Calculated properties

Q: What does a fit to the RPA's screening (on r2SCAN's bands) give for ordered CdSe0.2S0.8 in R3m?
A: The inverse range of the dielectric screening is 1.21 Å⁻¹.

Q: What does a fit to the RPA's screening (on r2SCAN's bands) give for Sn2CdBeP4 in I-4?
A: The inverse range of the dielectric screening is 1.22 Å⁻¹.